Calculated properties

According to r²SCAN+U, Mo$_{11}$Ta$_{12}$CuO$_{48}$ (space group Fmmm, No. 69) (remark: the magnetic order is undecided) has a net magnetization of 0.04 T. At the r2SCAN meta-GGA level, IrCaBa$_{2}$O$_{6}$ (space group Fm$\bar{3}$m, No. 225) shows a net magnetization of 0.00 T.